Compound  Symmetry  Theory  Remark  Energy relative to the composition-weighted average of In2STe2 and In2SSe2 in their Imm2 forms [meV atom⁻¹]
In2STeSe  Cc, no. 9  MS2  doubtful: it includes the strain energy of another functional's geometry  3.368